First-principles data

Within DFT (LDA), Hf₂ZrN (Cmmm, orthorhombic) is found to have a N(E) within ~0.4 eV of E_F of 0.525 states/eV per atom.